First-principles data

## Ti4C3N [R-3m], neutral C-site vacancy (VC) (site 1 of 2), pure-element reservoirs, 32-atom supercell
DFT (PBEsol) results
formation energy: 1.1 eV

## In4PAs2Sb [R3m], neutral P-site vacancy (VP), pure-element reservoirs, 32-atom supercell
PET-MAD-S 1.6 (machine-learned potential) results
formation energy: 2.7 eV

## Mo2S2SeTe [P3m1], neutral Mo-site vacancy (VMo) (next to 6 S), pure-element reservoirs, 24-atom supercell
PBE+D3(BJ) results
formation energy: 6.6 eV

## SiGe2 [P3m1], neutral Ge-site vacancy (VGe) (site 8 of 8), 36-site supercell, μ_Ge at the Ge-rich limit
DFT (LDA) results
remark: doubtful: it includes the strain energy of another functional's geometry
formation energy: 2.8 eV

## Li2Mg3As2Se [P4/mmm], neutral Mg vacancy (6-fold site), 32-atom cell, from the pure elements
DFT (PBEsol) results
formation energy: 2.6 eV

## PtZnGa2Al2 [R3m], neutral Pt-on-Ga antisite (PtGa) (4-fold site), pure-element reservoirs, 24-atom supercell
PW91 results
remark: doubtful: it includes the strain energy of another functional's geometry
formation energy: -0.8 eV

## TaWN2 [Pmm2], neutral W-on-Ta antisite, 32-atom cell, from the pure elements
DFT (PBE) results
remark: doubtful: it includes the strain energy of another functional's geometry
formation energy: 2.2 eV

## Mg [Fm-3m], neutral C interstitial, 27-atom cell, from the pure elements
MACE-MPA-0 (machine-learned potential) results
formation energy: 1.1 eV

## germanium diselenide [I-42d], neutral Ge-site vacancy (VGe), 24-site supercell, μ_Ge at the Ge-rich limit
DFT (PBE) results
formation energy: 2.5 eV

## KSc3VP4 [P-43m], neutral K-site vacancy (v_K), pure-element reservoirs, 36-atom supercell
revPBE results
remark: doubtful: it includes the strain energy of another functional's geometry
formation energy: 1.3 eV

## ordered MoS0.5Se1.5 [P3m1], neutral Se-on-Mo antisite (SeMo) (next to 6 Se), pure-element reservoirs, 24-atom supercell
DFT (LDA) results
remark: doubtful: it includes the strain energy of another functional's geometry
formation energy: 5.1 eV

## InAlO3 [P6_3/mmc], neutral In-site vacancy (VIn), pure-element reservoirs, 30-atom supercell
DFT (LDA) results
remark: doubtful: it includes the strain energy of another functional's geometry
formation energy: 9.4 eV